According to rev-vdW-DF2, TlGaSTe in P3m1 (+3% biaxial strain in the (0001) plane) has a cell volume per atom of 30.2 Å³ per atom. At the LDA level, La₄P₂SSb in P2/m, monoclinic shows a D(E) averaged from about 0.2 eV below to about 0.2 eV above EF of 0.281 states/eV per atom. According to r²SCAN, CdGeRb₂ in Cmcm, orthorhombic has an enthalpy of formation of -0.19 eV per atom. According to r²SCAN, Cu₃Hf₂Ni₃ in R32, rhombohedral has an enthalpy of formation of -0.32 eV per atom. According to HSE06+D3, thiophosphoryl fluoride (PSF₃) in Pmn2₁, orthorhombic (at 6 GPa) has a theoretical minimum direct band gap of 6.293 eV and a harmonic average of the effective mass of holes over crystal directions of 1.393 m0. At the PBEsol level, DyO₂Rb in R3̄m, rhombohedral shows a mean Fermi velocity ⟨vF⟩ of 0.466 10⁵ m/s, a near-EF spin polarization of -100 % and a maximum local spin moment of 4.809 μ_B. According to PBEsol, Mg3CdF8 in Cmmm (+3% biaxial strain in the (100) plane) has a lowest zone-center optical phonon frequency (negative if imaginary) of 83.10 1/cm, an average high-frequency dielectric constant of 2.159 and a n_avg (long-wavelength limit, mean over directions) of 1.469. According to r²SCAN, Al₂As₂Ca in R3̄m, rhombohedral (+1.8% shear strain between [1-100] and [11-20]) has a theoretical minimum direct band gap of 1.412 eV. According to HSE06, Na₂SiSrTe₄ in I222, orthorhombic has a cell volume per atom of 34.2 Å³ per atom. According to HISS, C₁₈H₁₂N₆NiS₄ in P1̄, triclinic (at 2 GPa) has a theoretical band gap Eg of 2.30 eV. In experiments on SnSe2 (P-3m1), the formation enthalpy is -124.7 kJ/mol (298 K). At the rSCAN level, tin diselenide (SnSe₂) in P6₃/mmc, hexagonal (remark: doubtful: it includes the strain energy of another functional's geometry) shows an enthalpy of formation of -0.14 eV per atom. At the r²SCAN level, Ti2Co3NiAl10 in Amm2 (-1.6% uniaxial strain along [010]) shows a D(E) averaged from about 0.4 eV below to about 0.4 eV above EF of 0.401 states/eV per atom, a strain energy Es of 2.979 meV/atom and an axial stress under uniaxial loading (tensile positive) of -4.566 GPa. At the OFR2 level, B₄Co₃Fe in Pm, monoclinic (-2.25% uniaxial strain along [010]) shows a magnetic moment of 0.12 Bohr magnetons per atom. According to HSE06, dolomite-type Mg₀.₅Cd₀.₅CO₃ in R3̄, rhombohedral (-1.5% uniaxial strain along [11-20]) has an electron effective mass m* of 0.92 m0. At the PET-MAD-S 1.6 (machine-learned potential) level, Ga₈Pt₆Si in R3̄, rhombohedral shows a lowest zone-center optical phonon frequency (negative if imaginary) of 58.26 1/cm. According to PBEsol, HfMgPd₂ in Fm3̄m, cubic has a D(E) averaged from about 0.2 eV below to about 0.2 eV above EF of 0.579 states/eV per atom, a mean Fermi velocity ⟨vF⟩ of 5.966 10⁵ m/s, a Voigt–Reuss–Hill shear modulus of 44.33 GPa, an E_Hill of 120.6 GPa, a c11 of 180.6 GPa and a c12 of 125.0 GPa.